{"compound": "HF adsorbed on the Al/Co-terminated CoAl(110) surface", "method": "rev-vdW-DF2", "ZPE change on adsorption [eV]": 0.02, "net Bader charge of the adsorbate [e]": -0.12, "work function shift on adsorption at 1 adsorbate per 0.91 nm² [eV]": 0.68, "highest harmonic vibrational frequency of the adsorbate [cm⁻¹]": 3407}
{"compound": "adsorbed CH2CO on Ir(211)", "method": "rev-vdW-DF2", "ZPE change on adsorption [eV]": 0.06, "net Bader charge of the adsorbate [e]": -0.19, "work function shift on adsorption at 1 adsorbate per 1.09 nm² [eV]": 0.05, "highest harmonic vibrational frequency of the adsorbate [cm⁻¹]": 2993}